{"formula": "orthorhombic InAl2N3", "sg": "Cmc21, No. 36", "case": "element: N", "xc": "DFT-r2SCAN", "avg. screening shift (N 1s) [eV]": 1.08}